Calculated properties

- Si2H6 adsorbate on a Ni/Si-terminated NiSi(010) slab (bulk axes b < a < c): rev-vdW-DF2 (remark: an adsorbate has partly split) silicon–silicon bond length in the adsorbate 2.80 Å